When Mn3Nb(PO4)6 (space group R3) is calculated with r²SCAN, the volume is 12.4 Å³ per atom.